{"formula": "low-density a-InGaZnO4 (ρ = 5.53 g/cm³)", "case": "O atom (neighbours In at 2.11 Å (which has 5 O), In at 2.23 Å (6 O), In at 2.25 Å (6 O), In at 2.33 Å (4 O); 3.52 Å from the defect) at an O vacancy (charge +1; the missing O was bonded to 3 In; nearest metals In at 2.1 Å, In at 2.3 Å, In at 2.4 Å, Ga at 3.6 Å and Zn at 3.7 Å)", "xc": "HSE06 on r2SCAN geometries", "remark": "a learned potential made the glass; this form is never the stable one in HSE06", "site-projected s spin magnetisation (PAW sphere) [electrons]": 0.008, "p-projected spin density integrated over the atomic PAW sphere [electrons]": 0.037}